Calculated properties

- cesium thallium niobium telluride CsTl2NbTe4 [I-42m], (100)-oriented surface, 12.3 Å thick film: HISS ionisation energy 5.73 eV
- Hf2CoNi6 [C2/m], (001) surface, 17.8 Å film: HSE06 calculated band gap E_g 0.00 eV
- ordered Ti2Ge0.5Si0.5 [P4/mcc]: r2SCAN lattice constant a 6.158 Å, c lattice constant 4.996 Å, mass density 5.123 g/cc, avg. NN distance r_NN 2.585 Å, closest atom–atom distance 2.498 Å
- Nb3Ge2 [P4/mbm], (100) surface, 10.2 Å film: r2SCAN+D3(BJ) workfunction 4.27 eV
- Ta-Ni compound TaNi5 [C2/m], (100)-oriented surface, 11.4 Å thick film: HSE12s (remark: doubtful: it includes the strain energy of another functional's geometry) surface formation energy 2.27 J m⁻²
- V-Mo-Ru compound VMoRu [P4/nmm], (100)-oriented surface, 12.1 Å thick film: r2SCAN avg. NN distance r_NN 2.476 Å, distance between the top and bottom atomic planes of the slab 10.51 Å, closest atom–atom distance 2.280 Å
- calcium aluminum telluride CaAl2Te4 [Cccm], Se substitutional on Te (Se_Te) (site 2 of 2), substitution level 1/16: r2SCAN energy of substitution -0.70 eV
- calcium tantalum arsenide CaTaAs2 [R-3m], Sr substitutional on Ca (Sr_Ca), substitution level 1/7: HSE06 mean density of states in a window of roughly ±0.4 eV centred on E_F 0.334 states/eV per atom